First-principles data

## HgPH3 (P21/m), sheet, 1 layer
DFT (LDA) results
electron affinity: 3.21 eV

## AuCoS$_{2}$ (#194), (11$\bar{2}$0)-oriented surface, 6.6 Å thick film
r²SCAN+rVV10 results
electron affinity: 5.30 eV

## In$_{2}$AlBSb$_{4}$ (#8), (010)-oriented surface, 10.7 Å thick film
DFT-HSE06 results
electron affinity: 4.08 eV

## MgZn$_{3}$SSe$_{3}$ (#8), (010)-oriented surface, 10.0 Å thick film
DFT-PBEsol results
electron affinity: 3.70 eV

## In$_{2}$ZrF$_{6}$ (#12), (010)-oriented surface, 11.6 Å thick film
BEEF-vdW results
electron affinity: 3.49 eV

## MgMoF6 (C2/m), sheet, 1 layer
HLE16 results
electron affinity: 8.98 eV

## SrThBr6, sheet
HISS results
electron affinity: 3.46 eV

## AuO (#88), (110)-oriented surface, 9.6 Å thick film
DFT-PBEsol results
electron affinity: 6.21 eV

## Ba$_{2}$NF (#166), (10$\bar{1}$0)-oriented surface, 3.4 Å thick film
DFT-r2SCAN results
electron affinity: 1.39 eV

## BeZnTe2 (Pmc21), (010) surface, 14.3 Å film
DFT-HSE06 results
electron affinity: 2.93 eV

## Sc2SbBi (Pbcm), (010) surface, 3.6 Å film
DFT-PBEsol results
electron affinity: 4.79 eV

## Cs2TeCl4Br2 (I4/mmm), (100) surface, 7.5 Å film
DFT-HSE06 results
electron affinity: 3.38 eV

## MoBiO$_{4}$ (#30), (010)-oriented surface, 8.1 Å thick film
DFT (LDA) results
electron affinity: 4.80 eV

## chalcopyrite GaAlAs$_{2}$ (#122), (110)-oriented surface, 10.0 Å thick film
DFT-r2SCAN results
electron affinity: 4.28 eV

## ScTaCo$_{2}$Bi$_{2}$ (#31), (100)-oriented surface, 4.3 Å thick film
DFT-PBEsol results
electron affinity: 3.93 eV

## BaZnO$_{2}$ (#33), (100)-oriented surface, 9.5 Å thick film
DFT-PBEsol results
electron affinity: 1.11 eV

## ZrTeS$_{4}$ (#12), 2D sheet, 1L
MS-B86bl results
electron affinity: 4.51 eV

## TlCuZrSe$_{3}$ (#63), (110)-oriented surface, 7.4 Å thick film
DFT-r2SCAN results
electron affinity: 3.89 eV

## ScTaO$_{4}$ (#31), (100)-oriented surface, 7.8 Å thick film
mTASK results
electron affinity: 1.49 eV

## Ga$_{2}$SiS (#122), (110)-oriented surface, 9.8 Å thick film
PBEsol+D3(BJ) results
electron affinity: 4.31 eV

## TlCdInBr$_{6}$ (#149), (11$\bar{2}$0)-oriented surface, 14.0 Å thick film
SG4 results
electron affinity: 4.06 eV

## γ-MnO$_{2}$ (#12), (001)-oriented surface, 6.0 Å thick film
DFT-HSE06 results
remark: not the ground state
electron affinity: 6.79 eV
experiment: MnO2 (β, P42/mnm): electron affinity 5.29 eV (pyrolytic, n-type, high vacuum after heat treatment)

## PbCd$_{4}$Te$_{5}$ (#44), (100)-oriented surface, 9.2 Å thick film
DFT (LDA) results
electron affinity: 3.99 eV

## CrAlF$_{6}$ (#148), (11$\bar{2}$0)-oriented surface, 9.9 Å thick film
DFT-HSE06 results
electron affinity: 5.69 eV